Computed values

According to r²SCAN, Ti4Ta in P-1 has a modulus of rigidity (G) of 24 GPa and a modulus of elasticity of 66 GPa. At the r²SCAN+rVV10 level, Mn2Rh2S5 in P-4m2 shows a mass density of 4.89 g cm⁻³, a decomposition energy (negative if stable) of 51 meV per atom and a cohesive energy Ec of 4.57 eV/atom. At the r²SCAN level, C49 titanium digermanide shows a formation energy of -0.40 eV/atom. At the r²SCAN+rVV10 level, WSb2F in P1 shows a mass density of 8.22 g cm⁻³, a decomposition energy (negative if stable) of 61 meV per atom, a cohesive energy Ec of 4.51 eV/atom and a density of states at the Fermi level of 0.28 per eV per atom. According to r²SCAN, SrZnSn5 in R3m has a formation energy of -0.15 eV/atom. According to r²SCAN+rVV10, Al2W2O9 in P-1 (nonmagnetic calculation) has a formation energy of -2.58 eV/atom. According to r²SCAN+DMFT at 600 K, paramagnetic, Cu3O4 in Pm-3n (double counting: following, bands: r2scan, kelvin: 600) has a maximum root-mean-square z component of the instantaneous local moment in DMFT of 0.83 μ_B. At the r²SCAN+rVV10 level, Ba6Ca3SiSb2N2 in P-3m1 shows a formation energy of -0.87 eV/atom. According to r²SCAN, FeSe2 in P-421m has a compression modulus of 15 GPa. In experiments on FeSe2 (marcasite type (ferroselite), Pnnm), the bulk modulus is 121.6 GPa (single crystal, 298 K, second-order Birch-Murnaghan fit to 46 GPa, X-ray diffraction under pressure). At the r²SCAN level, Zr4PtB6 in P-6m2 shows a compression modulus of 217 GPa. According to r²SCAN, CaNi3Se4 in P2/m has a magnetization M of 0.00 Bohr magnetons per atom. According to HSE06, BeAl2O4 (beryllium aluminum oxide) in P-3m1 has a calculated min. direct gap of 8.37 eV. Experiment gives BeAl2O4 (chrysoberyl, Pnma) a band gap of 9.0 eV (single crystal). At the PBEsol+DMFT at 600 K with J = 0.2 eV and a fixed double counting level, NiPd2 in Immm (j: 0.2, double counting: fixed, bands: pbesol, kelvin: 600) shows a magnetic-ion contribution to the states at the poorer edge of the DMFT gap (0 if there is no gap or a wide band sets it) of 0.00 %. According to r²SCAN, Ag2GeO3 (silver metagermanate) in Cmc21 has a mass density of 6.51 g cm⁻³ and a decomposition energy (negative if stable) of 43 meV per atom. According to r²SCAN+rVV10, TcClF3 in Imm2 has a calculated band gap Eg of 1.72 eV. According to r²SCAN, TiBe12 (titanium dodecaberyllide) in I4/mmm has a mass density of 2.33 g cm⁻³, a decomposition energy (negative if stable) of -2 meV per atom, a cohesive energy Ec of 4.02 eV/atom and a density of states at the Fermi level of 0.22 per eV per atom. Experimentally, it has a density of 2.28 g/cm³ (ceramic).